DFT results

With HSE06, we obtain for AgNi<sub>5</sub> (Cmmm) (remark: doubtful: the cell isn't fully relaxed) a calculated band gap of 0.00 eV.

With PBEsol, we obtain for Ru<sub>2</sub>Al<sub>2</sub>Ge (P-3m1) (fixed Co<sub>2</sub>Al<sub>2</sub>Ge cell) a calculated band gap of 0.00 eV.